Relaxed structures from a DFT study of P on As's site at the Ga core of the Lomer edge dislocation in GaAs (F-43m)

They can include metastable forms and reference structures, such as a clean host or a free molecule. Learned potentials proposed many of the starting structures, and made any amorphous part.

The defect in the dipole's cell (As279Ga280P, charge -2), relaxed in r2SCAN:
560
Lattice="19.9079 -20.1493 -2.0116 19.9108 20.1493 1.9971 0 0 16.0337" pbc="T T T"
Ga 19.948 -18 -0.009
As 22.043 -16.565 -0.011
As 18.086 -16.492 -0.007
Ga 24.436 -12.292 -0.01
Ga 20.451 -12.24 -0.007
Ga 16.546 -12.141 -0.007
Ga 12.63 -11.982 -0.005
As 26.512 -10.899 -0.012
As 18.534 -10.753 -0.007
As 22.463 -10.809 -0.007
As 10.614 -10.675 -0.004
As 14.637 -10.678 -0.006
Ga 8.631 -6.674 -0.003
Ga 12.599 -6.674 -0.005
Ga 16.502 -6.561 -0.006
Ga 20.378 -6.474 -0.008
Ga 24.395 -6.467 -0.009
Ga 28.488 -6.397 -0.01
Ga 32.564 -6.397 -0.012
As 10.614 -5.363 -0.004
As 6.727 -5.22 -0.003
As 14.505 -5.223 -0.005
As 18.36 -5.037 -0.007
As 22.328 -5.027 -0.009
As 26.371 -4.981 -0.007
As 34.679 -4.979 -0.015
As 30.525 -4.88 -0.011
Ga 9.365 -1.193 -0.004
Ga 11.811 -1.218 -0.004
Ga 5.613 -0.784 -0.002
Ga 15.679 -0.82 -0.006
Ga 1.55 -0.738 0
Ga 19.695 -0.738 -0.008
Ga 23.737 -0.697 -0.006
Ga 37.32 -0.695 -0.016
Ga 27.793 -0.629 -0.011
Ga 33.257 -0.627 -0.011
Ga 8.162 1.861 1.948
As 19.552 -19.401 1.995
Ga 18.306 -15.083 1.998
Ga 22.26 -15.144 1.994
As 24.352 -13.751 1.989
As 20.34 -13.661 1.997
As 16.477 -13.518 1.997
Ga 18.535 -9.358 1.997
Ga 22.467 -9.363 1.997
Ga 26.507 -9.409 1.992
Ga 10.615 -9.332 2
Ga 14.627 -9.332 1.999
As 8.605 -8.016 2.001
As 12.624 -8.016 1.999
As 16.58 -7.932 1.998
As 20.477 -7.9 1.997
As 24.475 -7.93 1.995
As 28.508 -7.895 1.993
Ga 10.613 -4.021 1.992
Ga 6.845 -3.857 2.002
Ga 14.384 -3.856 1.995
Ga 18.166 -3.622 1.998
Ga 22.139 -3.594 1.995
Ga 26.236 -3.52 1.997
Ga 34.814 -3.518 1.99
Ga 30.526 -3.375 1.993
As 8.789 -2.501 1.993
As 12.435 -2.504 1.993
As 5.131 -2.198 1.99
As 16.113 -2.213 1.998
As 20.053 -2.144 1.996
As 24.066 -2.119 1.998
As 36.987 -2.116 1.988
As 28.222 -2.014 1.994
As 32.828 -2.013 1.993
Ga 13.046 1.91 1.997
Ga 4.053 2.1 2.002
Ga 17.178 2.101 1.997
Ga 21.193 2.148 1.999
Ga 25.106 2.215 1.995
Ga 35.945 2.215 1.992
Ga 28.789 2.67 1.996
Ga 32.26 2.669 1.99
As 10.608 3.083 1.99
As 6.245 3.451 1.991
As 14.99 3.465 1.999
As 19.097 3.584 2
As 23.054 3.658 1.996
As 26.766 3.929 1.996
As 34.283 3.928 1.99
As 30.525 4.269 1.993
Ga 8.603 7.708 1.999
Ga 12.632 7.709 2
Ga 16.708 7.86 2
Ga 20.691 7.911 1.996
Ga 24.593 8.009 1.997
Ga 28.51 8.167 1.994
As 10.617 9.231 2
As 14.631 9.251 2.001
As 18.679 9.344 1.997
As 22.607 9.399 1.997
As 26.503 9.471 1.995
Ga 24.643 13.59 1.995
Ga 16.749 13.684 1.999
Ga 20.767 13.68 1.997
As 18.816 15.125 1.998
As 22.785 15.117 1.996
Ga 19.947 -18 3.999
As 22.044 -16.566 3.998
As 18.085 -16.491 4.002
Ga 24.439 -12.296 3.995
Ga 20.451 -12.241 4.001
Ga 16.547 -12.142 4.001
Ga 12.63 -11.982 4.004
As 26.512 -10.9 3.996
As 18.535 -10.753 4.001
As 22.465 -10.811 3.999
As 10.615 -10.674 4.004
As 14.638 -10.679 4.003
Ga 8.632 -6.671 4.004
Ga 12.596 -6.669 4.001
Ga 16.5 -6.56 4.001
Ga 20.378 -6.474 4.001
Ga 24.395 -6.468 3.999
Ga 28.488 -6.397 3.998
Ga 32.563 -6.397 3.997
As 10.613 -5.354 3.999
As 6.727 -5.22 4.005
As 14.503 -5.22 4
As 18.361 -5.037 4.002
As 22.328 -5.027 4
As 26.371 -4.981 4.001
As 34.679 -4.979 3.993
As 30.525 -4.88 3.997
Ga 9.398 -1.238 4.005
Ga 11.833 -1.237 4.004
Ga 5.553 -0.823 4.004
Ga 15.681 -0.821 4.002
Ga 1.538 -0.736 4.009
Ga 19.696 -0.738 4.001
Ga 23.737 -0.697 4.002
Ga 37.315 -0.696 3.993
Ga 27.793 -0.629 3.998
Ga 33.255 -0.628 3.997
As 7.747 0.525 3.991
As 13.482 0.528 4.002
As 3.678 0.696 4.007
As 17.555 0.698 4.001
As 21.589 0.747 4.003
As 25.61 0.839 3.999
As 35.441 0.839 3.996
As 29.279 1.333 4.001
As 31.769 1.332 3.994
Ga 10.612 4.615 3.997
Ga 6.412 4.896 4
Ga 14.829 4.908 4.002
Ga 18.883 5.007 4.004
Ga 22.835 5.067 4
Ga 26.677 5.301 4
Ga 34.373 5.3 3.995
Ga 30.525 5.568 3.997
As 8.585 6.201 4.003
As 12.646 6.2 4.001
As 16.795 6.407 4.004
As 20.802 6.491 4
As 24.663 6.632 4.001
As 28.516 6.833 3.998
As 32.535 6.833 3.997
Ga 10.617 10.738 4.004
Ga 14.636 10.741 4.005
Ga 18.676 10.79 4.001
Ga 22.607 10.794 4.001
Ga 26.513 10.817 3.999
As 16.667 12.221 4.003
As 24.562 12.22 3.999
As 12.635 12.254 4.005
As 20.666 12.254 4.001
Ga 22.985 16.538 3.995
Ga 19.005 16.558 4.002
As 21.093 18.008 4.001
As 19.551 -19.401 6.003
Ga 18.305 -15.082 6.006
Ga 22.259 -15.143 6.003
As 20.339 -13.66 6.006
As 24.348 -13.746 6.002
As 16.476 -13.518 6.006
Ga 18.535 -9.358 6.005
Ga 22.469 -9.365 6.005
Ga 26.507 -9.41 6.001
Ga 10.615 -9.331 6.008
Ga 14.627 -9.331 6.006
As 8.606 -8.014 6.008
As 12.623 -8.013 6.005
As 16.579 -7.931 6.005
As 20.478 -7.902 6.005
As 24.476 -7.931 6.004
As 28.508 -7.896 6.002
Ga 10.616 -4.029 6.008
Ga 6.843 -3.86 6.01
Ga 14.39 -3.862 6.007
Ga 18.167 -3.623 6.006
Ga 22.14 -3.594 6.004
Ga 26.237 -3.52 6.005
Ga 34.813 -3.518 5.998
Ga 30.525 -3.375 6.001
As 8.792 -2.512 6.01
As 12.441 -2.513 6.008
As 5.118 -2.212 6.01
As 16.114 -2.214 6.006
As 20.053 -2.145 6.005
As 24.066 -2.119 6.007
As 36.984 -2.117 5.996
As 28.222 -2.014 6.002
As 32.826 -2.013 6.001
Ga 8.184 1.907 6.002
Ga 13.051 1.907 6.007
Ga 4.053 2.098 6.011
Ga 17.179 2.1 6.005
Ga 21.194 2.148 6.007
Ga 25.106 2.215 6.003
Ga 35.944 2.215 6
Ga 28.789 2.67 6.005
Ga 32.259 2.669 5.998
As 10.617 3.097 6.008
As 6.242 3.462 6.01
As 14.991 3.466 6.007
As 19.098 3.584 6.008
As 23.055 3.659 6.004
As 26.766 3.93 6.004
As 34.283 3.928 5.999
As 30.524 4.269 6.002
Ga 8.603 7.707 6.008
Ga 12.63 7.707 6.007
Ga 16.707 7.86 6.008
Ga 20.691 7.911 6.005
Ga 24.593 8.009 6.005
Ga 28.51 8.167 6.002
As 10.617 9.23 6.008
As 14.63 9.25 6.009
As 18.679 9.344 6.005
As 22.607 9.399 6.005
As 26.502 9.471 6.003
Ga 24.641 13.591 6.003
Ga 16.748 13.684 6.007
Ga 20.768 13.681 6.004
As 18.816 15.125 6.006
As 22.786 15.12 6
Ga 19.947 -18 8.008
As 22.044 -16.566 8.007
As 18.085 -16.491 8.01
Ga 24.438 -12.296 8.009
Ga 20.451 -12.24 8.01
Ga 16.546 -12.14 8.01
Ga 12.63 -11.981 8.012
As 26.512 -10.9 8.006
As 18.534 -10.752 8.009
As 22.465 -10.811 8.011
As 10.615 -10.673 8.013
As 14.636 -10.676 8.011
Ga 8.632 -6.674 8.014
Ga 12.599 -6.674 8.012
Ga 16.502 -6.562 8.011
Ga 20.379 -6.475 8.009
Ga 24.395 -6.468 8.007
Ga 28.488 -6.397 8.006
Ga 32.563 -6.397 8.005
As 10.615 -5.362 8.013
As 6.726 -5.223 8.014
As 14.506 -5.224 8.011
As 18.361 -5.038 8.01
As 22.328 -5.028 8.008
As 26.371 -4.981 8.009
As 34.678 -4.98 8.002
As 30.525 -4.88 8.006
Ga 9.4 -1.236 8.013
Ga 11.835 -1.239 8.013
Ga 5.552 -0.82 8.015
Ga 15.682 -0.822 8.011
Ga 1.536 -0.738 8.017
Ga 19.696 -0.739 8.009
Ga 23.737 -0.697 8.011
Ga 37.314 -0.696 8.001
Ga 27.794 -0.629 8.006
Ga 33.255 -0.628 8.005
As 7.75 0.529 8.014
As 13.484 0.527 8.012
As 3.677 0.696 8.017
As 17.555 0.698 8.009
As 21.59 0.747 8.011
As 25.61 0.839 8.007
As 35.441 0.839 8.004
As 29.279 1.332 8.009
As 31.769 1.332 8.003
Ga 10.616 4.624 8.013
Ga 6.406 4.905 8.015
Ga 14.83 4.908 8.012
Ga 18.883 5.008 8.012
Ga 22.835 5.068 8.009
Ga 26.677 5.301 8.009
Ga 34.373 5.3 8.003
Ga 30.525 5.569 8.006
As 8.584 6.203 8.014
As 12.649 6.204 8.013
As 16.795 6.407 8.013
As 20.802 6.491 8.009
As 24.663 6.633 8.009
As 28.516 6.834 8.007
As 32.534 6.834 8.005
Ga 10.617 10.737 8.013
Ga 14.635 10.74 8.014
Ga 18.676 10.791 8.009
Ga 22.607 10.794 8.009
Ga 26.513 10.818 8.007
As 16.666 12.22 8.011
As 24.562 12.22 8.007
As 12.634 12.254 8.013
As 20.667 12.254 8.008
Ga 22.976 16.529 8.008
Ga 19.003 16.558 8.011
As 21.089 18.006 8.01
As 19.552 -19.401 10.012
Ga 18.306 -15.082 10.014
Ga 22.26 -15.143 10.011
As 24.352 -13.751 10.015
As 20.34 -13.66 10.014
As 16.477 -13.518 10.014
Ga 18.534 -9.358 10.014
Ga 22.467 -9.363 10.013
Ga 26.507 -9.409 10.01
Ga 10.615 -9.331 10.017
Ga 14.626 -9.331 10.016
As 8.606 -8.014 10.019
As 12.623 -8.013 10.018
As 16.579 -7.931 10.016
As 20.477 -7.9 10.013
As 24.475 -7.93 10.012
As 28.508 -7.895 10.01
Ga 10.616 -4.029 10.017
Ga 6.843 -3.86 10.018
Ga 14.39 -3.862 10.016
Ga 18.167 -3.623 10.014
Ga 22.14 -3.594 10.012
Ga 26.237 -3.52 10.013
Ga 34.813 -3.518 10.007
Ga 30.525 -3.375 10.01
As 8.792 -2.511 10.016
As 12.441 -2.513 10.018
As 5.118 -2.212 10.02
As 16.114 -2.214 10.015
As 20.053 -2.145 10.013
As 24.066 -2.119 10.015
As 36.984 -2.117 10.005
As 28.222 -2.014 10.01
As 32.826 -2.013 10.01
Ga 8.184 1.907 10.027
Ga 13.051 1.907 10.017
Ga 4.053 2.098 10.021
Ga 17.179 2.1 10.014
Ga 21.194 2.148 10.015
Ga 25.106 2.215 10.012
Ga 35.944 2.215 10.008
Ga 28.789 2.67 10.013
Ga 32.259 2.669 10.007
As 10.617 3.097 10.019
As 6.242 3.462 10.02
As 14.991 3.466 10.016
As 19.098 3.584 10.017
As 23.054 3.658 10.013
As 26.766 3.93 10.013
As 34.283 3.928 10.007
As 30.524 4.269 10.01
Ga 8.603 7.707 10.019
Ga 12.63 7.707 10.019
Ga 16.708 7.86 10.017
Ga 20.691 7.912 10.013
Ga 24.594 8.01 10.013
Ga 28.51 8.169 10.011
As 10.617 9.23 10.018
As 14.63 9.25 10.019
As 18.68 9.345 10.014
As 22.607 9.4 10.014
As 26.503 9.473 10.012
Ga 24.64 13.589 10.012
Ga 16.748 13.684 10.015
Ga 20.765 13.678 10.014
As 18.814 15.124 10.015
As 22.782 15.115 10.013
Ga 19.948 -18 12.016
As 22.043 -16.565 12.015
As 18.086 -16.491 12.019
Ga 24.436 -12.291 12.015
Ga 20.451 -12.24 12.018
Ga 16.546 -12.142 12.018
Ga 12.63 -11.982 12.02
As 26.512 -10.899 12.014
As 18.534 -10.752 12.018
As 22.463 -10.808 12.017
As 10.614 -10.674 12.021
As 14.637 -10.679 12.019
Ga 8.632 -6.671 12.024
Ga 12.596 -6.669 12.023
Ga 16.5 -6.56 12.021
Ga 20.378 -6.474 12.017
Ga 24.395 -6.467 12.016
Ga 28.488 -6.397 12.015
Ga 32.564 -6.397 12.014
As 10.613 -5.354 12.027
As 6.727 -5.22 12.024
As 14.503 -5.22 12.023
As 18.36 -5.037 12.019
As 22.328 -5.027 12.016
As 26.371 -4.981 12.018
As 34.679 -4.979 12.011
As 30.525 -4.88 12.014
Ga 9.398 -1.238 12.021
Ga 11.833 -1.237 12.022
Ga 5.552 -0.823 12.026
Ga 15.681 -0.82 12.02
Ga 1.538 -0.737 12.025
Ga 19.696 -0.739 12.018
Ga 23.737 -0.697 12.019
Ga 37.315 -0.696 12.009
Ga 27.793 -0.629 12.014
Ga 33.255 -0.628 12.014
As 7.747 0.525 12.037
As 13.482 0.528 12.022
As 3.678 0.696 12.026
As 17.555 0.698 12.018
As 21.589 0.747 12.02
As 25.61 0.839 12.016
As 35.441 0.839 12.013
As 29.279 1.332 12.017
As 31.769 1.332 12.011
Ga 10.612 4.615 12.029
Ga 6.412 4.896 12.029
Ga 14.829 4.908 12.021
Ga 18.883 5.008 12.021
Ga 22.835 5.068 12.017
Ga 26.677 5.301 12.017
Ga 34.373 5.3 12.012
Ga 30.525 5.569 12.014
As 8.585 6.201 12.025
As 12.646 6.2 12.024
As 16.795 6.407 12.021
As 20.802 6.491 12.017
As 24.663 6.633 12.017
As 28.516 6.834 12.015
As 32.535 6.834 12.013
Ga 10.617 10.739 12.022
Ga 14.636 10.741 12.022
Ga 18.676 10.791 12.019
Ga 22.607 10.794 12.018
Ga 26.513 10.818 12.017
As 16.667 12.221 12.02
As 24.562 12.22 12.017
As 12.635 12.254 12.022
As 20.667 12.255 12.02
Ga 22.976 16.529 12.017
Ga 19.003 16.558 12.019
As 21.089 18.006 12.019
As 19.562 -19.402 14.02
Ga 18.305 -15.082 14.023
Ga 22.258 -15.142 14.019
As 20.339 -13.66 14.022
As 24.346 -13.743 14.019
As 16.476 -13.518 14.022
Ga 18.535 -9.358 14.022
Ga 22.467 -9.362 14.022
Ga 26.507 -9.408 14.018
Ga 10.615 -9.332 14.026
Ga 14.627 -9.332 14.023
As 8.605 -8.016 14.026
As 12.624 -8.016 14.024
As 16.579 -7.932 14.024
As 20.477 -7.9 14.022
As 24.475 -7.93 14.02
As 28.508 -7.895 14.019
Ga 10.613 -4.021 14.033
Ga 6.845 -3.857 14.027
Ga 14.384 -3.856 14.028
Ga 18.166 -3.622 14.023
Ga 22.139 -3.594 14.02
Ga 26.236 -3.519 14.022
Ga 34.814 -3.518 14.015
Ga 30.526 -3.375 14.018
As 8.789 -2.501 14.032
As 12.435 -2.504 14.033
As 5.131 -2.198 14.04
As 16.112 -2.213 14.024
As 20.052 -2.144 14.022
As 24.066 -2.119 14.024
As 36.987 -2.116 14.014
As 28.222 -2.014 14.019
As 32.828 -2.013 14.018
Ga 13.046 1.91 14.027
Ga 4.053 2.1 14.031
Ga 17.178 2.101 14.022
Ga 21.193 2.148 14.024
Ga 25.106 2.215 14.02
Ga 35.945 2.215 14.017
Ga 28.789 2.67 14.022
Ga 32.26 2.669 14.015
As 10.608 3.083 14.036
As 6.245 3.451 14.038
As 14.99 3.466 14.024
As 19.097 3.584 14.025
As 23.054 3.659 14.021
As 26.766 3.929 14.021
As 34.283 3.928 14.016
As 30.525 4.269 14.018
Ga 8.603 7.708 14.027
Ga 12.632 7.709 14.026
Ga 16.708 7.86 14.025
Ga 20.691 7.911 14.022
Ga 24.593 8.009 14.022
Ga 28.51 8.167 14.019
As 10.617 9.231 14.026
As 14.631 9.251 14.026
As 18.679 9.344 14.022
As 22.607 9.399 14.022
As 26.502 9.471 14.02
Ga 24.641 13.591 14.022
Ga 16.749 13.684 14.024
Ga 20.768 13.681 14.024
As 18.816 15.125 14.024
As 22.786 15.12 14.025
Ga 8.162 1.861 14.081
P 7.757 0.517 16.031
As 13.482 0.529 16.029
As 3.7 0.695 16.033
As 17.554 0.698 16.026
As 21.589 0.747 16.028
As 25.61 0.839 16.024
As 35.445 0.839 16.021
As 29.279 1.332 16.026
As 31.77 1.332 16.019
Ga 10.618 4.62 16.03
Ga 6.403 4.907 16.031
Ga 14.829 4.908 16.028
Ga 18.883 5.008 16.029
Ga 22.835 5.067 16.025
Ga 26.677 5.301 16.025
Ga 34.373 5.3 16.02
Ga 30.525 5.568 16.023
As 8.584 6.202 16.03
As 12.649 6.204 16.029
As 16.795 6.407 16.03
As 20.802 6.491 16.026
As 24.663 6.632 16.026
As 28.516 6.833 16.023
As 32.534 6.833 16.022
Ga 10.617 10.739 16.03
Ga 14.636 10.742 16.03
Ga 18.676 10.791 16.027
Ga 22.607 10.794 16.026
Ga 26.513 10.817 16.024
As 16.667 12.221 16.028
As 24.562 12.22 16.025
As 12.635 12.254 16.03
As 20.667 12.254 16.027
Ga 22.985 16.538 16.031
Ga 19.005 16.558 16.028
As 21.093 18.008 16.027
